1. TiAuAgCs2S4 (space group C222): DFT-LDA volume 25.2 Å³/atom
2. YFe2GeSi (space group I4mm), +1.5% biaxial strain in the (001) plane: r2SCAN meta-GGA (remark: doubtful: it relaxed to a cell whose proportions differ from the given one's by over 8%) volume 16.4 Å³/atom
3. P2O2Te (space group I4/mmm): MACE-MPA-0 (machine-learned potential) energy of formation -0.22 eV/atom
4. TaTi5 (space group P-62m): PET-OMAD-S (machine-learned potential) (remark: doubtful: the cell is unstable against strain in DFT) elastic constant C44 44.23 GPa, Poisson's ratio (Hill average) 0.309, longitudinal speed of sound in a polycrystal 5.316 km/s, transverse speed of sound in a polycrystal 2.794 km/s, elastic Debye temperature 362.5 K
5. CdSb2 (space group I4_122), (110)-plane biaxial strain: +1.5%: optB86b-vdW density of states within about 0.2 eV of the Fermi level 0.160 states/eV per atom
6. YZn4Ag (space group F-43m): vdW-DF3-opt1 density of states within about 0.2 eV of the Fermi level 0.521 states/eV per atom
7. Ba2Zn2SiPb (space group P-6m2): DFT (PBEsol) volume 28.9 Å³/atom
8. MgCu3B (space group Pm-3m), on the lattice of MgNi3B: r2SCAN meta-GGA density of states within about 0.2 eV of the Fermi level 0.289 states/eV per atom, Drude plasma energy (mean over directions) 5.300 eV, resistivity times mean free path, ρλ (mean over directions) 12.89 10⁻¹⁶ Ω m²
9. HfTe3 (space group P21/m): vdW-DF3-opt1 volume 28.4 Å³/atom
10. NiCu2W (space group Pmmm): DFT-LDA volume 11.9 Å³/atom
11. CdAu2SiTe4 (space group I-4), fixed Au2ZnSiTe4 cell: PET-OMat-S (machine-learned potential) (remark: without LO-TO splitting) top optical phonon 322 cm-1
12. MgInZr2 (space group P4/mmm), fixed Zr2InAl cell: r2SCAN meta-GGA phonon-limited resistivity at 300 K 31.5 μΩ cm